Computed values

Compound, Symmetry, Functional, Result
In5P3S3, Pmm2, r2SCAN+rVV10, gap slope with pressure 39.5 meV/GPa; calculated gap slope with log volume -1.67 eV; calculated least direct gap slope with log volume -1.67 eV; hydrostatic bulk modulus 42.3 GPa
Rb2MnV2O7, P42/mnm, r2SCAN+U, gap slope with pressure -4.2 meV/GPa; calculated gap slope with log volume 0.15 eV; calculated least direct gap slope with log volume 0.07 eV; log moment slope with log volume 0.04; hydrostatic bulk modulus 36.7 GPa